Simulation summary

Compound; System; Functional; Remark; Oxygen K-edge photoabsorption cross section at peak 1 of 2 [Mb]; Absolute height of the 2nd of 2 peaks in the oxygen K-edge absorption spectrum [Mb]
InGaZnO4 (amorphous); O atom (neighbours Zn at 1.96 Å (which has 5 O), In at 2.04 Å (5 O), In at 2.13 Å (6 O)), 1 eV broadening applied, energies calibrated with the experimental ZnO peak, for defect-free quenched realization 1 after reorganising to a lower-energy structure; r²SCAN with half a core hole; "not checked against measurements; a learned potential made the glass"; 1.07; 0.90